First-principles data

The carbon–carbon complex (C_Si–C_Si) in diamond cubic Si (spin-polarized, total moment 0 μB at charge state 0 and 1 μB at charge state -1) was studied in HSE06 (remark: the spin is unsure; may be a broken-symmetry spin state; the pair isn't bound at some charges; from an extrapolated curve; such barriers missed their lab check, and real ones can be far lower), where its ΔEb for hole capture, q = -1 (classical, from potential energy curves along the configuration coordinate) equals 0.64 eV.
Within HSE06, a silicon-on-hafnium substitution (Si_Hf) in HfZrO4 (Pc) (spin-polarized, total moment 0 μB at charge state 0 and 1 μB at charge state -1, not the lowest-energy structure but a metastable one at charge state -1) (remark: it has rearranged away from the named sites; from an extrapolated curve; such barriers missed their lab check, and real ones can be far lower) is found to have a classical thermal barrier for electron capture from the 1D configuration-coordinate model, starting charge state 0 of 0.10 eV and a non-radiative electron-capture barrier by Marcus theory, starting from charge state 0 of 0.11 eV.
Mg on Si's site next to a vacancy of O in alpha-quartz SiO2 (P3221) (net spin 1 μB at charge -1 and 0 μB at charge -2, in a metastable form at charge -2) was studied in HISS (remark: such barriers missed their lab check, and real ones can be far lower), where its classical thermal barrier for electron capture from the 1D configuration-coordinate model, starting charge state -1 equals 0.09 eV, its non-radiative electron-capture barrier by Marcus theory, starting from charge state -1 equals 0.12 eV and its nonradiative hole capture barrier in the Marcus approximation, charge state -2 before capture equals 2.40 eV.
A tantalum-on-germanium substitution (Ta_Ge) in rutile GeO2 (P4_2/mnm) (spin-polarized, total moment 0 μB at charge state +1 and 1 μB at charge state 0) was studied in HSE06 (remark: such barriers missed their lab check, and real ones can be far lower), where its classical thermal barrier for electron capture from the 1D configuration-coordinate model, starting charge state +1 equals 0.13 eV and its non-radiative electron-capture barrier by Marcus theory, starting from charge state +1 equals 0.13 eV.
Within r2SCAN, a copper-on-titanium substitution (Cu_Ti) in anatase (TiO2) (spin-polarized, total moment 3 μB at charge state 0 and 2 μB at charge state -1) (remark: the same atoms are lower as another defect; the host also self-traps holes; from an extrapolated curve; such barriers missed their lab check, and real ones can be far lower) is found to have a ΔEb for hole capture, q = -1 (classical, from potential energy curves along the configuration coordinate) of 0.11 eV and a nonradiative hole capture barrier in the Marcus approximation, charge state -1 before capture of 0.12 eV.
A carbon-on-oxygen substitution (C_O) in hexagonal La2O3 (P-3m1) (spin-polarized, total moment 1 μB at charge state +1 and 2 μB at charge state 0, not the lowest-energy structure but a metastable one at charge state +1) was studied in r2SCAN (remark: one charge is never the lowest (negative U); a lower electronic state was found; such barriers missed their lab check, and real ones can be far lower), where its classical thermal barrier for electron capture from the 1D configuration-coordinate model, starting charge state +1 equals 1.96 eV and its non-radiative electron-capture barrier by Marcus theory, starting from charge state +1 equals 1.98 eV.
Ruthenium at an interstitial site (Ru_i) in 4H-SiC (spin-polarized, total moment 0 μB at charge state 0 and 1 μB at charge state -1) was studied in HISS (remark: one charge is never the lowest (negative U); such barriers missed their lab check, and real ones can be far lower), where its classical thermal barrier for electron capture from the 1D configuration-coordinate model, starting charge state 0 equals 0.05 eV, its non-radiative electron-capture barrier by Marcus theory, starting from charge state 0 equals 0.04 eV and its nonradiative hole capture barrier in the Marcus approximation, charge state -1 before capture equals 1.11 eV.
A lanthanum-on-zirconium substitution (La_Zr) in baddeleyite (ZrO2) (spin-polarized, total moment 1 μB at charge state 0 and 0 μB at charge state -1) was studied in HSE06 (remark: the same atoms are lower as another defect; the host also self-traps holes; from an extrapolated curve; such barriers missed their lab check, and real ones can be far lower), where its ΔEb for hole capture, q = -1 (classical, from potential energy curves along the configuration coordinate) equals 0.03 eV and its nonradiative hole capture barrier in the Marcus approximation, charge state -1 before capture equals 0.06 eV.
A nitrogen-on-oxygen substitution (N_O) in cubic Y2O3 (Ia-3) (spin-polarized, total moment 2 μB at charge state +3 and 1 μB at charge state +2) was studied in r2SCAN (remark: it has rearranged away from the named sites; one charge is never the lowest (negative U); such barriers missed their lab check, and real ones can be far lower), where its classical thermal barrier for electron capture from the 1D configuration-coordinate model, starting charge state +3 equals 2.39 eV.
A titanium-on-boron substitution (Ti_B) in BN (F-43m) (spin-polarized, total moment 0 μB at charge state +1 and 1 μB at charge state 0) was studied in HSE06 (remark: from an extrapolated curve; such barriers missed their lab check, and real ones can be far lower), where its classical thermal barrier for electron capture from the 1D configuration-coordinate model, starting charge state +1 equals 1.84 eV.
An aluminum-on-arsenic antisite (Al_As) in zinc-blende AlAs (F-43m) (spin-polarized, total moment 1 μB at charge state -1 and 0 μB at charge state -2) was studied in DD-r²SCAN (remark: the carrier changes its orbital on the way; such barriers missed their lab check, and real ones can be far lower), where its classical thermal barrier for electron capture from the 1D configuration-coordinate model, starting charge state -1 equals 0.09 eV, its non-radiative electron-capture barrier by Marcus theory, starting from charge state -1 equals 0.09 eV and its nonradiative hole capture barrier in the Marcus approximation, charge state -2 before capture equals 1.98 eV.
Within DD-r²SCAN, the aluminum–vacancy complex (Al_Hf–V_O) in monoclinic HfO2 (P2_1/c) (O site, CN = 3 (Hf), d_avg = 2.08 Å, M = 1 μB (q = +2), 0 μB (q = +1), metastable at q = +1) (remark: the host also self-traps holes; from an extrapolated curve; such barriers missed their lab check, and real ones can be far lower) is found to have a ΔEb for hole capture, q = +1 (classical, from potential energy curves along the configuration coordinate) of 0.04 eV and a nonradiative hole capture barrier in the Marcus approximation, charge state +1 before capture of 0.04 eV.